Within r²SCAN+rVV10, zinc telluride (ZnTe) [P6₃mc] is found to have a B0 of 52 GPa. As measured, ZnTe (cubic ZnS type, F-43m) has a bulk modulus of 51 GPa (mean cation polyhedral modulus, equals crystal's by symmetry).
Within r2SCAN, Ba₈Ni₂Cu [C2/m] is found to have an electron occupation of the 5p subshell per barium atom of 6.0, a mean energy of the filled barium 5p states measured from the Fermi level of -14.41 eV, an electron occupation of the 3d subshell per nickel atom of 9.2, a mean energy of the filled nickel 3d states measured from the Fermi level of -1.38 eV, an electron occupation of the 3d subshell per copper atom of 9.9 and a mean energy of the filled copper 3d states measured from the Fermi level of -2.89 eV.
Within r²SCAN+rVV10 shifted to the HSE06 gap, C₁₄H₁₆B₂FeO₄ [C2/m] is found to have a zero-frequency electronic refractive index of 1.72, an ε_inf of 2.94, a refractive index at 589 nm of 1.74, an optical anisotropy Δn in the long-wavelength limit of 0.086, a birefringence Δn at 589 nm of 0.103 and an Abbe number Vd of 42.
Within r2SCAN, Fr2Hg2F7 [C2/m] is found to have an unscreened plasma frequency of 1.73 eV, a root-mean-square Fermi velocity of 2.93 ×10⁵ m/s, a ρ·λ of 48.5 ×10⁻¹⁶ Ω m², a smallest intraband plasma frequency of 0.17 eV, a max. plasma freq. of 2.98 eV and a figure of merit ρλ along the optimal transport axis of 16.4 ×10⁻¹⁶ Ω m².